crystal  symmetry  case  theory  remark  result
zincblende ZnS  -  iron interstitial  r2SCAN with HSE06 band edges  a lower state may be missing; such peaks were too low in GaN  emission peak energy for radiative electron capture in charge state +2 1.63 eV
rhombohedral YOF  R-3m, no. 166  nitrogen-for-oxygen substitution  r2SCAN with HSE06 band edges  such peaks were too low in GaN; this method missed its lab check on levels  emission peak energy for radiative electron capture in charge state 0 2.91 eV
rhombohedral BaTiO3  -  silver-for-barium substitution  r2SCAN with HSE06 band edges + a polaron self-interaction correction  a charge may not be stable; such peaks were too low in GaN; this method missed its lab check on levels  emission peak energy for radiative electron capture in charge state 0 1.87 eV
wurtzite BeO  P63mc  Ir on Be's site  r2SCAN with HSE06 band edges  such peaks were too low in GaN  emission peak energy for radiative electron capture in charge state +1 3.79 eV
rutile MgF2  -  gold-for-magnesium substitution  r2SCAN with HSE06 band edges  such peaks were too low in GaN; this method missed its lab check on levels  vertical emission energy for radiative hole capture by the -1 state 3.77 eV
luzonite-type Ga0.75Al0.25As  -  tantalum-for-aluminum substitution, chemically ordered alloy  r2SCAN with HSE06 band edges  such peaks were too low in GaN  emission peak energy for radiative electron capture in charge state +1 0.92 eV
ferroelectric LiNbO3  -  manganese-for-niobium substitution  r2SCAN with HSE06 band edges  such peaks were too low in GaN; this method missed its lab check on levels  vertical emission energy for radiative hole capture by the -2 state 2.35 eV
ordered Mg0.25Zn0.75Se  P-43m, no. 215  titanium interstitial, chemically ordered alloy  r2SCAN with HSE06 band edges  a lower state may be missing; such peaks were too low in GaN  vertical emission energy for radiative hole capture by the +1 state 1.28 eV
hafnon (HfSiO4)  -  argon interstitial  r2SCAN with HSE06 band edges  the carriers may be the host's own; a lower state may be missing; the guest may have taken a host atom's site; such peaks were too low in GaN  emission peak energy for radiative electron capture in charge state +2 1.40 eV